DFT results

With r2SCAN, we obtain for Ta4N5 (I4/m) a calculated density of 13.12 g/cm^3, an energy relative to competing phases of 52 meV/atom, an atomisation energy per atom of 7.47 eV/atom and a DOS(E_F) of 0.16 per eV per atom.